Simulation summary

A C atom (in C9H21O3Ti; bonded to H, O and 2 C; one of 3 alike) of the adsorbed product of the step Ti(OiPr)4 → Ti(OiPr)3* + OiPr* on pristine TiN(100) (coverage 0.86 per nm²) was studied in r2SCAN on r2SCAN+rVV10 geometries (remark: not fully relaxed in its magnetic state; the product may have lower forms), where its ground-state partial charge on C from Bader analysis equals 0.57 e and its initial-state ΔBE(C 1s) range across like atoms (max − min) equals 0.18 eV.

A C atom (bonded to H and 2 C; one of 3 alike) of intact adsorbed pyridine on aminated monoclinic HfO2(001), with 3.8 bridging NH2 and 3.8 bridging OH per nm² (coverage 0.95 per nm²) was studied in r2SCAN on r2SCAN+rVV10 geometries (remark: the surface is metastable, as it has a lower form; less sure, as electrons probably drifted into a level that the hole pulls down), where its final-state Bader charge of C, including the core-hole charge equals -1.25 e and its change in adsorbate Bader electron population from the ground state to the core-hole state (overestimates electron transfer) equals 0.16.

A C atom (in CH3; bonded to 3 H, and to Si of the surface) of reacted GaMe3 (split into C2H6ClGa (with Cl from the slab, with no bond to the surface) and CH3 (on Si)) on α-cristobalite SiO2(101) with 4.9 Cl per nm² (coverage 0.61 per nm²) was studied in r2SCAN on r2SCAN+rVV10 geometries (remark: other products may be lower), where its ground-state partial charge on C from Bader analysis equals -0.76 e, its final-state Bader charge of C, including the core-hole charge equals -1.47 e and its change in adsorbate Bader electron population from the ground state to the core-hole state (overestimates electron transfer) equals 0.21.

Interstitial Ir (Irᵢ) in 4H-SiC [P6₃mc, No. 186] (4H polytype, charge +1) was studied in DFT-r2SCAN, where its average partial charge from Bader analysis of 2 carbon atoms 3.0 Å away from the defect center equals -2.70 e, its average partial charge from Bader analysis of 2 carbon atoms 3.2 Å away from the defect center equals -2.74 e, its Q_C (Bader, single atom at r = 3.3 Å from the defect centre) equals -2.73 e and its Q_Si (Bader, single atom at r = 3.3 Å from the defect centre) equals 2.73 e.

A C atom (bonded to 3 H and C) of intact adsorbed HNEtMe on clean Cu(111) surface (coverage 1.14 per nm²) was studied in r2SCAN on r2SCAN+rVV10 geometries (remark: the hole is probably overscreened in this small cell), where its final-state Bader charge of C, including the core-hole charge equals -1.11 e and its change in adsorbate Bader electron population from the ground state to the core-hole state (overestimates electron transfer) equals 0.34.

Within DFT-r2SCAN, a single C atom inserted into amorphous Ru₇₀Ta₃₀ (in one cell, at the most stable site, with nearby atoms Ru 2.05, Ru 2.11, Ru 2.13, Ru 2.16, Ta 2.35, Ru 2.36, Ta 2.49 Å away) (remark: a learned potential made the glass) is found to have an atoms-in-molecules (AIM) net charge on the C atom of -1.01 e, an approximate V̄_C per atom of 4.2 Å^3 and a maximum atomic displacement in the host (occurring for Ru) of 0.87 Å.

Interstitial C in TaN [P-62m] (another low site, C takes a site of N and pushes that atom out, C next to 5 Ta, host N displaced off the lattice sites, 0.02 Å from the nearest ideal N site, displaced host atom 3.9 Å away) was studied in DFT-r2SCAN, where its QTAIM atomic charge q(C) equals -1.76 e and its V_Bader(C) equals 10.8 Å^3.

Within r2SCAN on r2SCAN+rVV10 geometries, a C atom (bonded to 3 H and C) of intact adsorbed Pt(MeCp)Me3 on pristine GaAs(110) (coverage 0.74 per nm²) (remark: partly dissociated, with a bond stretched by over 18%) is found to have a ground-state partial charge on C from Bader analysis of -0.02 e, a final-state Bader charge of C, including the core-hole charge of -1.15 e and a change in adsorbate Bader electron population from the ground state to the core-hole state (overestimates electron transfer) of 0.17.